Calculated properties

Ni guest atoms at the symmetric (10-13)[1-210] tilt boundary of hcp Ru (sitting substitutionally on Ru positions, solute excess counted as 1.5 solute atoms per nm²) was studied in r2SCAN, where its minimum Ni–Ru separation equals 2.49 Å, its net atomic charge of the Ni solute from Bader analysis equals 0.00 e and its additional expansion perpendicular to the boundary plane vs. the clean boundary equals -0.02 Å.